DFT results

HSE06 at r²SCAN's lattice gives Si substituting for Sb next to Te substituting for Sb (Si_Sb–Te_Sb) in zinc-blende GaSb (q = 0, point group Cs) a mean Si–Ga distance over 4 neighbors of the defect Si atom in a 64-site cell with one k-point of 2.433 Å.